Within r2SCAN meta-GGA, a neutral Ba vacancy in BaCuF4 (Cmc21) (Ba-rich) is found to have an energy of formation with atoms fixed at their unrelaxed positions of 11.64 eV.

A neutral vacant As site (VAs) in Hg<sub>2</sub>SnSiAs<sub>4</sub> (I-4, no. 82) (As-rich chemical potentials) was studied in r2SCAN+rVV10, where its energy of formation with atoms fixed at their unrelaxed positions equals 2.54 eV and its ΔM<sub>net</sub> equals 0.0 μ_B.

Within r2SCAN meta-GGA, a neutral vacant Mg site (VMg) in orthoenstatite magnesium metasilicate (Wyckoff position 8c at (0.14, 0.12, 0.51), Mg-rich limit) is found to have an energy of formation with atoms fixed at their unrelaxed positions of 10.54 eV and a ΔM<sub>net</sub> of 2 μ_B.

A neutral vacant O site (VO) in cyclooctasulfur oxide (Pca2<sub>1</sub>, no. 29) (O-rich chemical potentials) was studied in r2SCAN+rVV10, where its energy of formation with atoms fixed at their unrelaxed positions equals 1.90 eV and its ΔM<sub>net</sub> equals 0.0 μ_B.